Simulation summary

[vdW-DF3-opt1] ZrIr2In (P4/mmm) (remark: doubtful): average Fermi velocity = 5.530 10⁵ m/s
[TASK] tetragonal Sc2AuIn (P4/mmm) (remark: doubtful): average Fermi velocity = 4.780 10⁵ m/s
[DFT-LDA] rhombohedral LuLaC2 (R-3m), in the LuLaO2 lattice (remark: doubtful): average Fermi velocity = 2.525 10⁵ m/s
[GGA-PBEsol] tetragonal ordered In0.5Al0.5Zn (P4/mmm) (remark: doubtful): average Fermi velocity = 10.72 10⁵ m/s
[HSE06+D3(BJ)] rhombohedral LaBr2 (lanthanum(II) bromide) (R3m), under biaxial strain of -1.2% in the (0001) plane: average Fermi velocity = 1.698 10⁵ m/s, E_strain = 1.864 meV atom⁻¹, half-trace of the in-plane stress tensor (compression negative) = -0.767 GPa
[DFT-LDA] SnAs (P63/mmc) (remark: doubtful): average Fermi velocity = 8.925 10⁵ m/s
[GGA-PBEsol] rhombohedral CaCu (R-3m) (remark: doubtful): average Fermi velocity = 4.928 10⁵ m/s, direction-averaged Drude plasma frequency = 4.792 eV, in-plane Drude plasma frequency = 4.917 eV
[r²SCAN] Lu2PdAg (P4/mmm), on the lattice of Y2PdAg (remark: doubtful): average Fermi velocity = 5.836 10⁵ m/s